First-principles data

PdRb2S6 in P4_2/m was studied in r2SCAN+rVV10, where its density equals 3.43 g/cm³, its energy above competing phases equals 33 meV/atom and its cohesive energy equals 3.38 eV/atom.